Simulation summary

compound, space group, system, theory, computed smallest direct gap [eV]
SnSi₃O₈, R3m, in the GeSi₃O₈ lattice, HSE06, 5.641
LaKC₂O₆, Cm, (001)-plane biaxial strain: +1.5%, PBE, 4.112